Formula & Method & Distance to the nearest C atom (at its lowest site) [Å] & Height above the clean surface's outermost atom (at its lowest site) [Å] & Bader charge (at its lowest site) [e] & Magnitude of its Hirshfeld spin moment (at its lowest site) [μB] \\
\hline
P/TaC(100) (single adatom, bare surface) & r²SCAN+rVV10 & 1.79 & 1.60 & -0.05 & 0.00 \\